rev-vdW-DF2 predicts that the reaction Ru(Me-amd)2(CO)2(g) + 6 Al(C2H5)3(g) → RuAl6(s) + 2 CH3CHNCH3(g) + 13 C2H4(g) + 6 C2H6(g) + 2 CO(g) + 2 NH3(g) (Me-amd: N,N'-dimethylacetamidinate) (remark: this method missed its lab check, putting depositions too far uphill) has an electronic reaction energy ΔEr of 5.50 eV, a ΔG_rxn (200 °C, each gas at 1 bar) of -6.69 eV, a ΔG_rxn (300 °C, each gas at 1 bar) of -9.03 eV and a ΔG_rxn (400 °C, each gas at 1 bar) of -11.32 eV. HISS predicts that a Si dangling-bond site (backing atoms Si, Si, O) with incorporated fluorine in the vicinity of the interface of SiO2 with (001)-oriented Si (d_int = 1.3 Å (in Si, from interface #1)) (remark: one site in one model; the site was built around H, so may be tight; a lower structure may be missing; not checked against measurements) has an energy of passivation with F2 molecules as the source or sink of atoms (EF midway between the Si VBM and CBM, negative if exothermic) of -5.67 eV and an energy of the passivation reaction consuming HF and liberating 1/2 H2, for a Fermi level in the middle of the Si gap (negative values exothermic) of -2.63 eV.